Simulation summary

According to rev-vdW-DF2, O<sub>2</sub>* on O-precovered Rh(111), 6.0 O nm⁻² (surface cell area 1.01 nm²) has a q<sub>Bader</sub>(ads) of -0.61 e, a change in work function due to adsorption of 0.19 eV and a maximum harmonic vibrational wavenumber of the adsorbate of 791 cm^-1.
According to r²SCAN+rVV10, a surface O atom (bonded to 2 Ga, and to Ga of the adsorbate; 1.7 Å below the adsorbate-free surface's top heavy atom) beside the adsorbed product of the step O-H* + GaMe3 → O-GaMe2* + CH4 on hydroxylated (010) surface of β-Ga<sub>2</sub>O<sub>3</sub> with OH densities of 5.8 nm⁻² (terminal) and 5.8 nm⁻² (bridging) (at a coverage of 0.73/nm²) (remark: the product may have lower forms) has a shortest O-Ga bond distance of 1.87 Å, a maximum O–Ga bond length of 1.91 Å and a length of the O-Ga bond to the adsorbed species of 1.93 Å.
According to ωB97X-D3(BJ), gaseous Al(GeH3)Cl2 (name: dichloro(germyl)aluminium) has a zero-point energy of 0.734 eV, a lowest harmonic frequency of 22 cm^-1 and a highest ν<sub>harm</sub> of 2186 cm^-1.
According to ωB97X-D3(BJ), gaseous Fe(CO)4(NH3)⁺ (doublet, cation of: amminetetracarbonyliron) has a zero-point energy of 1.978 eV.
According to LAK on r²SCAN geometries, a Zn atom (bonded to 4 O and 1 H; to 5 O without the defect; 2.18 Å from the defect) at an O vacancy holding two H (charge 0; as two H on metals; the missing O was bonded to 1 In, 1 Ga and 1 Zn; nearest metals Ga at 1.9 Å, Zn at 2.3 Å, In at 2.5 Å, Ga at 2.8 Å and Ga at 3.1 Å) in amorphous InGaZnO4 (remark: such values missed their lab check; a learned potential made the glass; includes a lasting rearrangement of the glass) has a ⁶⁷Zn NQCC (C_Q) of -30.1 MHz.
At the r²SCAN ΔSCF on r²SCAN+rVV10 geometries level, a C atom (in CH3; bonded to 3 H, and to Si of the surface) of reacted AlHMe2 (split into CH3Al (on Co and Si), H (on Co and Si) and CH3 (on Si)) on bare CoSi2(111), ending in a Si-Co-Si trilayer (coverage 0.91 per nm²) (remark: not checked against measurements; other products may be lower) shows a core-level C 1s binding-energy shift (relative to C bonded to 3 H and Al in gaseous AlHMe2, after adding the adsorbate-free surface's work function) of -1.16 eV, an initial-state part of the C 1s shift (relative to C bonded to 3 H and Al in gaseous AlHMe2, after adding the adsorbate-free surface's work function) of 1.45 eV and a final-state (screening) part of the C 1s shift (relative to C bonded to 3 H and Al in gaseous AlHMe2, after adding the adsorbate-free surface's work function) of -2.61 eV.
According to HSE06 on r²SCAN+rVV10 geometries, ZrO<sub>2</sub> (Pca2₁) doped with Ge at 6.25% of the cation sublattice ((111) film, equibiaxial strain -1%, one SQS realization (Zr<sub>30</sub>Ge<sub>2</sub>O<sub>64</sub>), lowest unconstrained path found for polarization switching in 32 f.u.) has a calculated electronic band gap (at the transition state) of 5.50 eV.
At the transition-state theory on r²SCAN-D4//PBE0-D3(BJ) level, the gas-phase reaction MoOF3 + H2 → Mo(O)HF2 + HF (remark: not checked against measurements) shows a log10 of the pseudo-first-order rate constant in s⁻¹ at 100 Pa of co-reactant and 200 °C of -6.0, a log10 of the pseudo-first-order rate constant in s⁻¹ at 100 Pa of co-reactant and 300 °C of -4.3 and a log10 of the pseudo-first-order rate constant in s⁻¹ at 100 Pa of co-reactant and 400 °C of -3.1.
According to a collision-limit estimate on ωB97M-V//PBE0-D3(BJ), the gas-phase reaction Mo(SiH3)F5 → MoF5 + SiH3 (remark: not checked against measurements) has a log₁₀ of the upper-bound high-pressure-limit rate coefficient in s⁻¹ at 200 °C of 8.1, a log₁₀ of the upper-bound high-pressure-limit rate coefficient in s⁻¹ at 300 °C of 9.9 and a log₁₀ of the upper-bound high-pressure-limit rate coefficient in s⁻¹ at 400 °C of 11.2.
According to RPBE//rev-vdW-DF2, an intermetallic PtAl<sub>2</sub>(111) slab [#225] (outer planes as cut: Al/Pt/Al/Al at depths of 0.0/0.9/1.7/3.4 Å) (remark: not checked against measurements) has an E<sub>surf</sub> of 1.07 J/m^2.
According to harmonic transition-state theory on RPBE//rev-vdW-DF2, the cyclo[CH(SiH<sub>2</sub>)CHCHCHCH](a) → Cp(a) + SiH<sub>2</sub>(a) step on a CoSi(100) slab with mixed Co–Si termination has a lg(k<sub>fwd</sub>/s⁻¹) at 200 °C of 6.4, a lg(k<sub>fwd</sub>/s⁻¹) at 300 °C of 7.7, a lg(k<sub>fwd</sub>/s⁻¹) at 400 °C of 8.7 and a lg(k<sub>rev</sub>/s⁻¹) at 300 °C, site-normalised, unit coverages of 8.4.
At the ωB97X-D3(BJ) level, the encounter complex in the gas-phase protolytic reaction of BCl<sub>3</sub> with N<sub>2</sub>H<sub>4</sub> yielding BCl<sub>2</sub>NHNH<sub>2</sub> and HCl (multiplicity: singlet) shows a H–Cl distance (bond formed in the reaction) of 2.65 Å and a Mayer bond order for the hydrogen–chlorine bond established in the course of the reaction of 0.04.
According to r²SCAN+rVV10, a neutral Mg atom on Ga's site in H/GaN(0001) (3/4 ML H, 1.05 nm² supercell) (remark: includes a rearrangement of the surface; the polar slab has an unscreened field) has a mean length of the Mg atom's bonds to the host (in the top atomic layer (a covered site)) of 2.00 Å.
According to r²SCAN + T-matrix and Boltzmann transport, Be on C's site in 4H-SiC [P63mc] (4H polytype, quasi-cubic (k) C site, charge -2, no free-carrier scattering, 1e20 defects/cm³, averaged over directions) (remark: this method missed its lab check on dopants that give free carriers; the defect's scattering is probably a little low; the change in the bonds probably reaches beyond the atoms calculated) has a relative reduction in κ<sub>ph</sub> (300 K) of 36 % and an excess thermal resistivity at room temperature of 1.3 m K/kW.
According to HSE06 (partly with r²SCAN force constants) + T-matrix and Boltzmann transport, lead substituting for aluminum in α-Al<sub>2</sub>O<sub>3</sub> [#167] (BTE-RTA, T = 300 K, q = +1, n<sub>def</sub> = 1e20 cm⁻³, carrier-phonon scattering not included) (remark: the same calculation in r2SCAN missed its lab check on dopants that give free carriers; the defect's scattering is probably a little low; may not be converged in the phonon mesh) has a vibrational frequency below which modes carry 50% of the phonon heat flux of 5.6 THz and a MFP at the 50% point of the phonon thermal conductivity accumulation function of 25 nm.
According to a mean-field microkinetic model on RPBE//rev-vdW-DF2 (worse than guessing on published processes), thermal ALD of CoAl on Al/Co-terminated CoAl(110) from Co(CO)3(NO), then Al(CH3CH(CH2)CH3)3 (doses: 10 Pa for 2 s then 100 Pa for 10 s, with 5 s purges) (remark: this model missed its lab check; growth from the precursor alone may be false; the model has no sink for the precursor's carbon, so any that stays limits growth; saturation is unsure, as dense layers rebuild the surface; self-limited growth, off the film's composition, with solid Al2O3 favoured; not yet steady; growth that counts as self-limited may still rise with the dose) has a net growth per cycle of aluminum at a deposition temperature of 400 °C of 0.00 atoms/nm² and a net growth per cycle of cobalt at a deposition temperature of 400 °C of 0.34 atoms/nm².
According to scalar-relativistic CCSD(T), a neutral Fe atom interacting with a neutral Hf atom in vacuum (lowest-energy state found, separate α and β spatial orbitals) (remark: unlike r2SCAN's) has an excess of α over β electrons at an interatomic distance of 0.3 Å of 2.
At the transition-state theory on ωB97M(2)//PBE0-D3(BJ) with Lindemann falloff level, the gas-phase reaction cyclo[C(CH(CH3)2)CH2CH2CH(CH3)CH2CH] → cyclo[C(CH(CH3)2)CHCH2CH(CH3)CHCH] + H2 (remark: the same calculation in ωB97M-V missed its lab check on main-group rates) shows a common logarithm of the gas-phase rate coefficient in s⁻¹ at 300 °C, N<sub>2</sub> pressure 100 Pa of -11.4.
According to B2GP-PLYP-D3(BJ)//ωB97X-D3(BJ), the gas-phase dissociation Mo(CO)5(CNMe) → Mo(CO)4(CNMe) + CO (CNMe: methyl isocyanide) (remark: not checked against measurements) has a bond dissociation energy (BDE) at 0 K of 1.75 eV.
According to ωB97M-V//ωB97X-D3(BJ), gaseous RuF(CO)4⁻ (anion of: tetracarbonylfluororuthenium) has a spin degeneracy of the electronic ground state of 1.
According to r²SCAN+rVV10, polar orthorhombic ZrO<sub>2</sub> (space group 29) with cation-site Sr at 3.12% and compensating O vacancies on 1.56% of the O sublattice ((111)-oriented film at -2% epitaxial strain, biaxial, one Zr<sub>31</sub>SrO<sub>63</sub> special quasirandom structure, uniform switching through the Pbcm phase, oxygen ions passing through the cation planes) (remark: not checked against measurements) has a polarization switching barrier of 114.0 meV per formula unit, an energy of the switched state referenced to the as-built state, dopants staying on the same sites of -1.5 meV per formula unit, a c-axis spontaneous polarization, half the polarization change on switching of 62.3 μC/cm² and a P<sub>s</sub> along the film normal of 37.1 μC/cm².
According to DFT-HSE06, F on O's site in HfZrO4 [Pc] (polar orthorhombic phase, Hf and Zr in alternate (001) planes, charge 0, spin 1/2, on the O site with 1 Hf and 2 Zr at a mean 2.11 Å, about C1 symmetry, nucleus: Hf with 7 O at 2.04 to 2.27 Å, 3.49 Å from the atom with the most spin) (remark: hardly checked against measurements for such a metal; the isotropic part lacks core polarization) has a ¹⁷⁷Hf isotropic hyperfine parameter a<sub>iso</sub> of 7.11 MHz and a ¹⁷⁷Hf dipolar HFC A<sub>dip</sub> (A∥ = A<sub>iso</sub> + 2A_dip) of -0.36 MHz.
At the HSE06 on r²SCAN geometries level, an In atom (bonded to 6 O; 3.81 Å from the defect) at an O vacancy holding one H (charge +1; as H on metal; the missing O was bonded to 4 In; nearest metals In at 1.9 Å, In at 2.2 Å, In at 2.5 Å, Zn at 2.9 Å and In at 2.9 Å) in amorphous InZnO_x (In/Zn = 1/2) (remark: such values missed their lab check, which had only other elements; a learned potential made the glass) shows a C_Q (e²qQ/h) of ¹¹⁵In of 333 MHz.
At the HSE06 (partly with r²SCAN force constants) + T-matrix and Boltzmann transport level, tin substituting for arsenic in c-BAs (defects of charge -1 at 1 × 10²⁰ cm⁻³, no scattering by free electrons or holes) (remark: the same calculation in r2SCAN missed its lab check on dopants that give free carriers) shows an avg. phonon-defect scattering rate (ΔIFC only, f = 1.5 THz) of 0.018 ns⁻¹, an avg. phonon-defect scattering rate (ΔIFC only, f = 2 THz) of 0.059 ns⁻¹, an avg. phonon-defect scattering rate (ΔIFC only, f = 3 THz) of 0.46 ns⁻¹, an avg. phonon-defect scattering rate (ΔIFC only, f = 4 THz) of 5.0 ns⁻¹, an avg. phonon-defect scattering rate (ΔIFC only, f = 6 THz) of 20 ns⁻¹ and an avg. phonon-defect scattering rate (ΔIFC only, f = 8 THz) of 8.4 ns⁻¹.